Calculated properties

According to MS-B86bl, Ca2PtP (Amm2) (remark: doubtful: it includes the strain energy of another functional's geometry) has a formation enthalpy of -0.92 eV atom⁻¹.

At the vdW-DF-cx level, the (100) face of Ga₃PAs₂ (No. 5) (film thickness 11.8 Å) shows an ionisation energy of 4.92 eV.